DFT results

Task: estimate the r2SCAN with independent particles and HSE06's gap result for Rb5GeO3(NH)(NH2) in P-1 (gap: HSE06, wavelength: 589, thickness: 500).
Answer: spread in the absorption edge across light polarizations 0.85 eV, absorption coefficient at 589 nm 0.00 per μm, photovoltaic efficiency limit for an absorber thickness of 500 nm 2.2 %, IPA optical dielectric constant 2.74 and Vd 23.6

Task: estimate the r2SCAN with independent particles and HSE06's gap result for C₂₆H₂₂O₂N₆S₁₆ in P-1 (gap: HSE06, wavelength: 589, thickness: 500).
Answer: spread in the absorption edge across light polarizations 0.52 eV, absorption coefficient at 589 nm 0.14 per μm, photovoltaic efficiency limit for an absorber thickness of 500 nm 2.9 % and IPA optical dielectric constant 3.80

Q: What does r2SCAN+U with independent particles and HSE06's gap give for MnF₃ in C2/c (gap: HSE06, wavelength: 589, thickness: 500)?
A: The spread in the absorption edge across light polarizations is 0.54 eV, the absorption coefficient at 589 nm is 0.00 per μm, the photovoltaic efficiency limit for an absorber thickness of 500 nm is 14.6 % and the IPA optical dielectric constant is 3.04.

Q: What does r2SCAN+U with independent particles and r2SCAN+U's gap give for Ti₁₅LaO₂₄ in R-3 (gap: own, wavelength: 589, thickness: 500)?
A: The spread in the absorption edge across light polarizations is 0.07 eV, the absorption coefficient at 589 nm is 14.80 per μm, the photovoltaic efficiency limit for an absorber thickness of 500 nm is 27.8 % and the IPA optical dielectric constant is 6.14.

Task: estimate the r2SCAN with independent particles and G0W0's gap result for Sb2O5 in C2/c (gap: G0W0, wavelength: 589, thickness: 500).
Answer: spread in the absorption edge across light polarizations 0.17 eV, absorption coefficient at 589 nm 0.00 per μm, photovoltaic efficiency limit for an absorber thickness of 500 nm 3.1 %, IPA optical dielectric constant 3.95 and Vd 22.1

Q: What does r2SCAN with independent particles and HSE06's gap give for Be₅Zn₇Si₆O₂₄ in P1 (gap: HSE06, wavelength: 266, thickness: 500)?
A: The spread in the absorption edge across light polarizations is 0.28 eV, the absorption coefficient at 266 nm is 0.00 per μm, the photovoltaic efficiency limit for an absorber thickness of 500 nm is 0.0 %, the IPA optical dielectric constant is 2.75 and the Vd is 68.7.

Task: estimate the r2SCAN with independent particles and HSE06's gap result for Tl₂Ge₂S₅ in C2/c (gap: HSE06, wavelength: 589, thickness: 500).
Answer: spread in the absorption edge across light polarizations 0.10 eV, absorption coefficient at 589 nm 0.00 per μm, photovoltaic efficiency limit for an absorber thickness of 500 nm 3.1 %, IPA optical dielectric constant 5.78 and Vd 11.3

Task: estimate the r2SCAN with independent particles and HSE06's gap result for Cs₄Sb₂IBrCl₁₀ in Cmmm (gap: HSE06, wavelength: 1550, thickness: 500).
Answer: spread in the absorption edge across light polarizations 0.00 eV, absorption coefficient at 1550 nm 15.14 per μm, photovoltaic efficiency limit for an absorber thickness of 500 nm 7.2 % and IPA optical dielectric constant 4.96